{"formula": "single Au adatom at a close-packed step on vicinal Ni(100)", "xc": "transition-state theory on RPBE", "remark": "the same calculation in r2SCAN+rVV10 missed its lab check on barriers", "hopping rate per path for step descent at 25 °C [s⁻¹]": 1700, "hopping rate per path for step descent at 100 °C [s⁻¹]": 110000, "hopping rate per path for step descent at 250 °C [s⁻¹]": 1.2e+07, "hopping rate per path for step descent at 400 °C [s⁻¹]": 1.7e+08}